First-principles data

Nb4GeC2Sb (space group P-6m2), Si substituting for Ge, 1 in 4
functional: DFT (r2SCAN)
energy of substitution: 0.03 eV

Ge6Se5S (space group Imm2)
functional: OFR2
remark: doubtful: it includes the strain energy of another functional's geometry
E_mix (ref. GeS and GeSe, both Amm2): 3.328 meV atom⁻¹

Ca3PdZn8 (space group C2/m), Na substituting for Ca (16-fold site), 1 in 9
functional: DFT (r2SCAN)
a-axis lattice constant: 9.287 Å
lattice parameter b: 5.355 Å
lattice constant c: 9.211 Å
doped-site bond distance d_avg, averaged over the 16 nearest neighbours: 3.215 Å
atomic volume change ΔΩ/Ω0: -0.645 %

Sr3Ga8 (space group P-1), neutral vacancy on the Sr sublattice (V_Sr) (14-fold site), 44 atoms/cell
functional: DFT (r2SCAN)
density of states N(E) averaged over approximately EF ± 0.4 eV: 0.376 states/eV per atom

tetragonal SrHfO3, Ti-for-Sr substitution (Ti_Sr), 1 out of 8
functional: DFT (r2SCAN)
a-axis lattice constant: 5.721 Å
lattice constant c: 8.177 Å
doped-site bond distance d_avg, averaged over the 8 nearest neighbours: 2.711 Å
atomic volume change ΔΩ/Ω0: -1.484 %

Mn12Al3Ga (space group Im-3m)
functional: DFT (PBEsol)
ρ: 7.263 g/cc
mean nearest-neighbour (NN) spacing: 2.537 Å
a-axis lattice constant: 7.181 Å
average distance from Ga to its 12 nearest neighbors: 2.537 Å
average distance from Al to its 12 nearest neighbors: 2.540 Å

anti-CdI2-type Ti2O (space group P-3m1), P-for-O substitution (P_O), 1 out of 9
functional: DFT (LDA)
density of states N(E) averaged over approximately EF ± 0.4 eV: 0.529 states/eV per atom

Pd5Ag4 (space group I4/mmm)
functional: HSEsol
density of states N(E) averaged over approximately EF ± 0.2 eV: 0.367 states/eV per atom